## MgCd3Sn2O8 in Pm
PBEsol results
remark: doubtful
static dielectric constant: 14.9

## AgC2O2 in P21/c
PBEsol results
static dielectric constant: 7.0

## SrInGaO4 in Imma
r²SCAN+D3(BJ)-ATM results
static dielectric constant: 11.1

## IO2PbSb in Cmcm
PBEsol results
static dielectric constant: 27.5

## NbO8ScTaY in P2
PBEsol results
static dielectric constant: 27.5

## MgO4W in I41/a
PBEsol results
static dielectric constant: 21.6
experimental value: MgO4W (P2/c): static permittivity = 18 (298 K, component eps11, 5-500 kHz)

## SrMgP2O7 in C2
PBEsol results
static dielectric constant: 9.4

## Cs2O4Os in I-42m
PBEsol results
static dielectric constant: 5.3